DFT (r2SCAN) run on distrontium germanide (Sr2Ge) (space group Fm-3m), (110) slab finished: surface energy σ = 0.59 J/m^2
DFT (r2SCAN) run on Mg3 N1 Sb1 (space group Pm-3m), (110) slab finished: surface energy σ = 1.08 J/m^2
DFT (r2SCAN) run on C4 Mn1 Nb4 (space group I4/m), (100) slab finished: surface energy σ = 2.16 J/m^2
DFT (r2SCAN) run on Fe8 Mn1 (space group I4/mmm), (110) slab finished: surface energy σ = 2.31 J/m^2